Calculated properties

We ran DD-PBE0 on HSE06 geometries on a Sc–Sc defect pair (Sc_Hf–Sc_Hf) in m-HfO2 (charge -1, spin 1/2, about C1 symmetry, nucleus: O with 2 Sc at 2.14 to 2.17 Å and 1 Hf at 2.21 Å, with the most spin) (remark: this charge is never the stable one) and found that its ¹⁷O A_iso is -40.8 MHz, its ¹⁷O anisotropic HFCC A_aniso (A∥ = A_iso + 2A_aniso) is -124 MHz, its quadrupolar coupling constant χ of oxygen-17 is -15.0 MHz and its ∫(ρ↑ − ρ↓) dV over the atom's Voronoi cell is 0.847 electrons.